With ωB97M-V//PBE0-D3(BJ), we obtain for the gas-phase reaction Al(acac)Cl2 → Al(CH3)Cl2 + CH3C(O)CHCO (acac: acetylacetonate) (remark: this method missed its lab check on main-group barriers; the saddle lies below the separated products; a bond opens before this saddle, over an unknown barrier) an activation enthalpy at 298 K (one step) of 285.2 kJ/mol. With r2SCAN-D4//ωB97X-D3(BJ), we obtain for the gas-phase ligand exchange SiH2Cl2 + SiH2Cl2 → SiHCl3 + SiH3Cl (remark: not checked against measurements) an enthalpy of activation at 298 K (singlet pathway, from separated reactants) of 158.8 kJ/mol.